RuCu₄Al₅ (P4/m, #83)
functional: OFR2
density of states within about 0.2 eV of the Fermi level: 0.211 states/eV per atom

Lu2PbCl2 (R-3m)
functional: BEEF-vdW
density of states within about 0.2 eV of the Fermi level: 0.145 states/eV per atom

Ir₃Pt (P4/mmm, #123)
functional: r2SCAN+SOC
density of states within about 0.2 eV of the Fermi level: 0.987 states/eV per atom
mean Fermi velocity: 4.782 10⁵ m/s

TiRhCuGa (F-43m, #216), +2.4% biaxial strain in the (111) plane
functional: r2SCAN+rVV10
density of states within about 0.2 eV of the Fermi level: 0.755 states/eV per atom
mean Fermi velocity: 3.009 10⁵ m/s
energy relative to the unstrained cell: 14.89 meV/atom
mean in-plane stress, positive in tension: 7.103 GPa

Ti₃W₂Ru (P4/mmm, #123)
functional: DFT-PBEsol
density of states within about 0.2 eV of the Fermi level: 1.074 states/eV per atom
shear modulus (Hill average): 73.71 GPa
Young's modulus (Hill average): 198.4 GPa
elastic constant C11: 309.0 GPa
elastic constant C12: 179.8 GPa
elastic constant C13: 161.8 GPa

MgRuPdIn (F-43m, #216), -0.8% biaxial strain in the (111) plane
functional: r2SCAN-L
density of states within about 0.2 eV of the Fermi level: 0.429 states/eV per atom
mean Fermi velocity: 5.474 10⁵ m/s
energy relative to the unstrained cell: 1.852 meV/atom
mean in-plane stress, positive in tension: -2.271 GPa

Nb₂CN (Pmma, #51)
functional: hybrid DFT (HSE06)
density of states within about 0.2 eV of the Fermi level: 0.366 states/eV per atom

TiZrTaS₆ (P3m1, #156)
functional: HSE06+D3(BJ)
density of states within about 0.2 eV of the Fermi level: 0.246 states/eV per atom

WMo (Cmmm), on the lattice of TaMo
functional: SCAN+rVV10
density of states within about 0.2 eV of the Fermi level: 0.484 states/eV per atom
mean Fermi velocity: 8.003 10⁵ m/s

HfNb₂Se₅Te (Cm, #8)
functional: r2SCAN+rVV10
density of states within about 0.2 eV of the Fermi level: 0.534 states/eV per atom

Ti₃Pb (P6₃/mmc, #194)
functional: DFT (LDA)
density of states within about 0.2 eV of the Fermi level: 1.128 states/eV per atom

Sn3Si7 (I-4m2), -0.5% biaxial strain in the (001) plane
functional: DFT-PBEsol
density of states within about 0.2 eV of the Fermi level: 0.153 states/eV per atom
energy relative to the unstrained cell: 0.474 meV/atom
mean in-plane stress, positive in tension: -0.584 GPa

IrGe (P2₁3, #198)
functional: hybrid DFT (HSE06)
density of states within about 0.2 eV of the Fermi level: 0.092 states/eV per atom
shear modulus (Hill average): 63.64 GPa
Young's modulus (Hill average): 175.4 GPa
elastic constant C11: 328.7 GPa
elastic constant C12: 194.3 GPa
elastic constant C44: 61.36 GPa

LaZnSbN (R3m, #160), on the lattice of LaZnAsN
functional: hybrid DFT (HSE06)
density of states within about 0.2 eV of the Fermi level: 0.293 states/eV per atom
mean Fermi velocity: 6.702 10⁵ m/s

Mn2P (I4/mcm)
functional: hybrid DFT (HSE06)
density of states within about 0.2 eV of the Fermi level: 0.648 states/eV per atom

AgAuIn₂ (P-3m1, #164)
functional: vdW-DF-cx
density of states within about 0.2 eV of the Fermi level: 0.413 states/eV per atom
mean Fermi velocity: 10.27 10⁵ m/s

AlBAsSb (R3m, #160), at 4 GPa
functional: hybrid DFT (HSE06)
density of states within about 0.2 eV of the Fermi level: 0.226 states/eV per atom
mean Fermi velocity: 11.92 10⁵ m/s

LaTi₂Si₂N (I4/mmm, #139), on the lattice of LaRu2Si2N
functional: DFT-PBEsol
remark: doubtful: the average over energy may be far from the value at the Fermi level itself, and can even change the other way
density of states within about 0.2 eV of the Fermi level: 1.059 states/eV per atom

C40 VSi2 (P6222), +2% biaxial strain in the (11-20) plane, other dimensions held
functional: MS0
density of states within about 0.2 eV of the Fermi level: 0.551 states/eV per atom
energy relative to the unstrained cell: 15.66 meV/atom
mean in-plane stress, positive in tension: 9.235 GPa

V2CAl (R-3m), on the lattice of V2CSn
functional: optB86b-vdW
density of states within about 0.2 eV of the Fermi level: 0.953 states/eV per atom
mean Fermi velocity: 2.414 10⁵ m/s

ZrPd₃ (Pm-3m, #221)
functional: DFT-PBEsol
density of states within about 0.2 eV of the Fermi level: 0.396 states/eV per atom
mean Fermi velocity: 2.612 10⁵ m/s

Sc₃TiZn₄ (P4/mmm, #123)
functional: SCAN
density of states within about 0.2 eV of the Fermi level: 0.783 states/eV per atom

Mg3Sr (Fm-3m)
functional: DFT-PBEsol
density of states within about 0.2 eV of the Fermi level: 0.689 states/eV per atom
mean Fermi velocity: 5.092 10⁵ m/s
Drude plasma energy (mean over directions): 4.400 eV
resistivity times mean free path, ρλ (mean over directions): 16.09 10⁻¹⁶ Ω m²

Y3Ru2Ni (P4/mmm)
functional: DFT (r2SCAN)
density of states within about 0.2 eV of the Fermi level: 0.371 states/eV per atom
Drude plasma energy (mean over directions): 4.474 eV
Drude plasma energy (in the basal plane): 4.019 eV
Drude plasma energy (along c): 5.267 eV
resistivity times mean free path, ρλ (mean over directions): 16.44 10⁻¹⁶ Ω m²
resistivity times mean free path, ρλ (in the basal plane): 19.58 10⁻¹⁶ Ω m²